Computed values

bare Mo(110) vs. amorphous Si₃N₄ (4.3 nm⁻² NH₂, 4.3 nm⁻² NH), initial uptake of bis(acetylacetonato)dioxomolybdenum after the inhibitor aniline (100 Pa; a layer with a one-molecule gap in each cell wherever it stays), precursor at 10 Pa
functional: transition-state theory on optB88-vdW//r2SCAN+rVV10 (no better than guessing on published processes)
remark: r2SCAN+rVV10 missed its lab check on sticking probabilities; first steps on ideal surfaces, not a film's selectivity; one patch of a glass that a learned potential made; the slab has a lower form; this approach missed its lab check on selectivity; uptake on Mo(110) may be too high; uptake on Si3N4 may be too low
log10 of the uptake rate ratio of Mo(110) to Si₃N₄ at 150 °C: 0.1
log10 of the uptake rate ratio of Mo(110) to Si₃N₄ at 250 °C: 0.8
log10 of the uptake rate ratio of Mo(110) to Si₃N₄ at 350 °C: 1.7